Q: What does scalar-relativistic r2SCAN give for a pair of neutral H and In atoms in vacuum (energetically lowest electronic state obtained)?
A: The energy of the second-lowest electron configuration found relative to the lowest at r = 0.05 Å is 0.13 eV, the energy of the second-lowest electron configuration found relative to the lowest at r = 0.07 Å is 0.14 eV, the energy of the second-lowest electron configuration found relative to the lowest at r = 0.1 Å is 0.21 eV, the energy of the second-lowest electron configuration found relative to the lowest at r = 0.125 Å is 0.25 eV, the energy of the second-lowest electron configuration found relative to the lowest at r = 0.15 Å is 0.26 eV and the energy of the second-lowest electron configuration found relative to the lowest at r = 0.2 Å is 0.28 eV.